Compound	Symmetry	System	Functional	Remark	Surface energy per unit area [J m-2]
CoB (001) surface	Pnma, #62	film thickness 7.8 Å	DFT (r2SCAN)	-	3.34
rock-salt AlN (001) surface	-	film thickness 14.2 Å	DFT (PBE)	doubtful: it includes the strain energy of another functional's geometry	1.23